Calculated properties

Within r²SCAN, SnSi3 (P3m1) (+0.8% biaxial strain in the (0001) plane) is found to have an E(ε) − E(0) of 1.731 meV/atom and a mean in-plane stress σ∥ (positive = tensile) of 1.445 GPa.
Within PET-MAD-S 1.6 (machine-learned potential), Ti2ZrMoC4 (C2/m, no. 12) (-1.5% (001) biaxial strain) is found to have an E(ε) − E(0) of 8.412 meV/atom and a mean in-plane stress σ∥ (positive = tensile) of -8.446 GPa.
rock-salt BaS (Fm-3m) (+2% uniaxial strain along [110]) was studied in r²SCAN, where its E(ε) − E(0) equals 2.181 meV/atom and its uniaxial stress σ (positive in tension) equals 1.128 GPa.
Within PET-OMAD-S (machine-learned potential), PbGe (P6_3mc, no. 186) (+0.75% (11-20) biaxial strain) is found to have an E(ε) − E(0) of 0.615 meV/atom and a mean in-plane stress σ∥ (positive = tensile) of 0.429 GPa.
GeSc2Se2Te2 (I-4m2, no. 119) (-3.6% (001) biaxial strain) was studied in WC, where its E(ε) − E(0) equals 37.95 meV/atom and its mean in-plane stress σ∥ (positive = tensile) equals -7.186 GPa.
W3Mo (P2/m) (+4.5% shear strain between [001] and [010]) was studied in PBEsol, where its E(ε) − E(0) equals 14.79 meV/atom and its stress in shear equals 6.498 GPa.
Within vdW-DF, cubic PbF2 (-2.4% (001) biaxial strain) is found to have an E(ε) − E(0) of 6.827 meV/atom and a mean in-plane stress σ∥ (positive = tensile) of -2.446 GPa.
stannite Cu2MnSnS4 (+1.5% strain applied along the [100] axis) was studied in MACE-MPA-0 (machine-learned potential), where its E(ε) − E(0) equals 0.461 meV/atom and its uniaxial stress σ (positive in tension) equals 0.489 GPa.
Within PET-OMAD-S+D3(BJ) (machine-learned potential), SbSeI (Pnma) (-2.4% biaxial strain in the (100) plane) is found to have an E(ε) − E(0) of 6.772 meV/atom and a mean in-plane stress σ∥ (positive = tensile) of -1.732 GPa.
Within PBE+D3(BJ), ordered WS1.5Te0.5 (Pmc2_1, no. 26) (-3.6% strain applied along the [100] axis) is found to have an E(ε) − E(0) of 18.26 meV/atom, a uniaxial stress σ (positive in tension) of -8.736 GPa and a hole effective mass (harmonic mean over directions) of 1.187 m0.
Tl2Y2S3O (Pm, no. 6) (+2% biaxial (001) strain at constant perpendicular cell length) was studied in PET-MAD-S 1.6 (machine-learned potential), where its E(ε) − E(0) equals 12.81 meV/atom and its mean in-plane stress σ∥ (positive = tensile) equals 2.454 GPa.
Within PET-OMat-S (machine-learned potential), ZrTi3Si3Ge (Pm) (-0.8% biaxial strain in the (001) plane) is found to have an E(ε) − E(0) of 1.606 meV/atom and a mean in-plane stress σ∥ (positive = tensile) of -2.010 GPa.